Within HSE, Au(Si)-H(i) in diamond cubic Si (lowest-energy configuration for each charge state) is found to have a relaxation volume (charge +1, Fermi level at the valence band top) of 6.7 Å³, a relaxation volume (charge +1, Fermi level at the conduction band bottom) of 3.8 Å³, a slope of the formation energy with tensile biaxial strain in the (001) plane (charge +1, Fermi level at the valence band top, minimum over orientations) of -183 meV/%, a slope of the formation energy with tensile biaxial strain in the (001) plane (charge +1, Fermi level at the valence band top, maximum over orientations) of 15 meV/%, a slope of the formation energy with tensile strain under uniaxial stress along [110] (charge +1, Fermi level at the valence band top, minimum over orientations) of -126 meV/% and a slope of the formation energy with tensile strain under uniaxial stress along [110] (charge +1, Fermi level at the valence band top, maximum over orientations) of 21 meV/%.
Within rev-vdW-DF2, adsorbed Ir atom on the Si-terminated (011) surface of IrSi (cell axes b < a < c) carrying 10.2 preadsorbed P per nm² (slab area 1.57 × 10⁻¹⁴ cm² per cell) (remark: the surface itself rearranges; the layer rearranges into a higher form than its reference, and a lower one may exist; an adsorbed state may be short-lived) is found to have a net Bader charge on the adsorbate of -0.34 e, a work function change on adsorption of 0.13 eV and a highest harmonic wavenumber of the adsorbate of 173 cm-1.
a 4-layer GaS slab in the AbbA/CaaC/AccA/CaaC stacking order (bottom-up stacking notation, uppercase anions) was studied in rev-vdW-DF2 with spin-orbit coupling (remark: not checked against measurements), where its valence band maximum relative to the vacuum above (at 0.07 of the way from Γ to K) equals -5.928 eV, its share of the valence band maximum on layer 1 from the bottom equals 16 %, its share of the valence band maximum on layer 2 from the bottom equals 37 %, its share of the valence band maximum on layer 3 from the bottom equals 34 %, its share of the valence band maximum on layer 4 from the bottom equals 13 % and its conduction band minimum relative to the vacuum above (at Γ) equals -4.167 eV.
Within rev-vdW-DF2, outward diffusion of F at the Si-terminated tetragonal MoSi2(112) surface (the most weakly bound atom of an adsorbed layer of 4.8 F atoms/nm² (4 per cell), with the others left on the surface, from its most stable site 2.15 to 4.3 Å deep to that up to 2.15 Å deep) (remark: not checked against measurements; metastable, as a structure with a displaced host atom lies lower; not the effective barrier, as the route passes a lower minimum that would trap the atom) is found to have an energy of the saddle point relative to the starting site (without zero-point energy) of 1.11 eV.
Within RPBE//r2SCAN+rVV10, the removal of one surface atom as NH3(g) on β-Si3N4(0001) with 6.0 OH and 6.0 NH per nm², after adsorbing 1.3 HCl per nm² (1.50 nm² cell) (remark: not checked against measurements; a rebuilt layer, which a real surface needn't reach; an upper bound; the starting surface has a lower form) is found to have a removal energy (at the easiest site found, with any ligands taken from the surface) of 2.69 eV.
Within G0W0 from r2SCAN + r2SCAN relaxation energies, an Ag(i) center in B4C (Cm, #8) (remark: a lower state may be missing; less sure for a partly filled d or f shell; the host's gap may be too narrow; not converged with the cell's size; not checked against measurements) is found to have a transition level above valence band (+1/-1) of 2.74 eV.
the gas-phase reaction of Ir(CH2CHCH2)(CO)3 with CH4 giving the oxidative-addition product IrH(CH2CHCH2)(CH3)(CO)3 was studied in transition-state theory with Eckart tunneling on ωB97M-V//ωB97X-D3(BJ) (remark: this method missed its lab check on rates; may be far slower at low pressure), where its log10 of the rate constant in cm³ molecule⁻¹ s⁻¹ (100 °C, high-pressure limit) equals -34.7, its log10 of the rate constant in cm³ molecule⁻¹ s⁻¹ (200 °C, high-pressure limit) equals -30.0, its log10 of the rate constant in cm³ molecule⁻¹ s⁻¹ (300 °C, high-pressure limit) equals -26.9 and its log10 of the rate constant in cm³ molecule⁻¹ s⁻¹ (400 °C, high-pressure limit) equals -24.7.
An Au(Zn) center in wurtzite ZnO (P6_3mc, #186) (total magnetization (μB): 1 for q = 0, 0 for q = -1) was studied in DD-r2SCAN (remark: from an extrapolated curve; such barriers missed their lab check, and real ones can be far lower), where its classical capture barrier from the configuration-coordinate curves (hole capture at charge -1) equals 0.63 eV.